With r2SCAN, we obtain for interstitial Si near the interface of SiO2 on Si(001) (model 3) (4.2 Å into the amorphous SiO2 from interface 1, bonded to 4 O at charge +2, bonded to 3 O + 1 Si at charge 0) (remark: one site in one model; shallow levels aren't counted; the defect moves or rebonds away from this site) a stable charge q for E_V ≤ E_F ≤ E_C of Si of 0.00 e.
Calculations on a Si dangling bond (backed by two Si and one O) with added SH near the interface of La-doped HfO2/SiO2 on Si(001) (0.4 Å into the Si from interface 4, the lower (001) face of Si against SiO2) with r2SCAN (remark: one site in one model; shallow levels aren't counted; a lower structure may be missing; its depth differs with its charge) yield a stable charge q for E_V ≤ E_F ≤ E_C of Si of 0.00 e.
With TASK, we obtain for interstitial O near the interfaces of the Si(001)/SiO₂/Hf₀.₅Zr₀.₅O₂ stack (1.9 Å into the amorphous Hf0.5Zr0.5O2 from interface 3, the second interface of SiO2 with Hf0.5Zr0.5O2, bonded to 1 Hf + 1 O + 1 Zr at charge 0, bonded to 1 Hf + 1 Zr at charge -2) (remark: one site in one model; shallow levels aren't counted; includes a wider rearrangement of the stack; the defect moves or rebonds away from this site; its depth differs with its charge) a stable charge q for E_V ≤ E_F ≤ E_C of Si of -2 e.